First-principles data

HfFe₄Pd (F-43m)
functional: r2SCAN
μ0M: 1.36 T
spin polarisation at the Fermi level: -72 %